Calculated properties

formula	symmetry	system	method	remark	result
orthorhombic AsBa4BiO8	Cmmm	-1.5% uniaxial strain along [100]	MACE-MPA-0 (machine-learned potential)	-	lowest optical phonon frequency at Γ (imaginary shown as negative) -48.43 cm⁻¹
monoclinic NbO7Sr2Ta	Cm	-4.5% biaxial strain in the (001) plane	HSE06	-	computed Eg^dir 5.945 eV
rhombohedral AsTe2Tl	R3m	-	LAK	doubtful: it includes the strain energy of another functional's geometry	formation energy from the elements 0.00 eV/atom
rhombohedral Al4GaPSb4	R3m	+2% biaxial strain in the (0001) plane	r2SCAN	without LO-TO splitting	highest Γ-point phonon frequency 417 cm⁻¹
tetragonal AlHfInSc	I4/mmm	-	HSE06	-	lowest optical phonon frequency at Γ (imaginary shown as negative) 98.59 cm⁻¹
InGa2AlP4	R3m	-	r2SCAN	-	lowest optical phonon frequency at Γ (imaginary shown as negative) 56.69 cm⁻¹; Tr(κL)/3 at 300 K 33.92 W/(m·K); phonon thermal conductivity perpendicular to the c-axis at 300 K 40.23 W/(m·K); κl,avg (300 K, no isotope scattering) 34.81 W/(m·K)
CuNb2Sb3	P-4m2	+1.5% uniaxial strain along [001], other dimensions held	r2SCAN	without LO-TO splitting	highest Γ-point phonon frequency 214 cm⁻¹
CsLiHgSe2	I-4m2	-	LDA	-	cell volume per atom 26.0 A^3/atom